Q: What does GW (G0W0@PBE) give for YGaP₂ [P3m1]?
A: The calculated VBM–CBM gap is 1.3 eV.

Q: What does DFT-LDA give for Si4CSn3 [Pm] (+0.8% uniaxial strain along [100])?
A: The calculated VBM–CBM gap is 0.0 eV.

Measurements on unstrained AgGaSe2 (chalcopyrite, I-42d) find a band gap of 1.8 eV (298 K).
Task: estimate the HSE06@PBE result for chalcopyrite AgGaSe₂ (-2.4% (001) biaxial strain).
Answer: calculated VBM–CBM gap 1.3 eV

Q: What does r2SCAN meta-GGA give for ordered Sn₀.₂₅Si₀.₇₅O₂ [Pmmm]?
A: The calculated VBM–CBM gap is 4.0 eV.

Task: estimate the HSE06 hybrid DFT result for InGe₂SbTe₅ [P3m1].
Answer: calculated VBM–CBM gap 0.3 eV

Task: estimate the DFT-LDA result for WSTe [Pm] (+2% (001) biaxial strain).
Answer: calculated VBM–CBM gap 0.2 eV

Task: estimate the mBJ result for ordered GeZr₀.₅Ti₀.₅O₄ [P2] (-1.5% (001) biaxial strain).
Answer: calculated VBM–CBM gap 3.7 eV

When unstrained LaLuO3 (perovskite, Pnma) is measured, the optical gap is 5.6 eV.
Q: What does DFT (PBEsol) give for LaLuO₃ [P3m1] (+2% (0001) biaxial strain, out-of-plane dimension fixed)?
A: The calculated VBM–CBM gap is 3.9 eV.

Q: What does HSEsol give for a sheet of Sb₂Se₂Te?
A: The calculated VBM–CBM gap is 1.2 eV.

Q: What does DFT (PBE) give for CrAl₅ [P6₃22] (+0.75% (0001) biaxial strain)?
A: The calculated VBM–CBM gap is 0.0 eV.

Experimentally, unstrained TiSi (Pnma) has a band gap of 0 eV (metallic, no gap).
Task: estimate the r2SCAN meta-GGA result for B27 TiSi (+1% uniaxial strain parallel to [100]).
Answer: calculated VBM–CBM gap 0.0 eV

Task: estimate the PBE+SOC result for HfNi₂Si₂ [I4/mmm] (-2.4% (001) biaxial strain).
Answer: calculated VBM–CBM gap 0.0 eV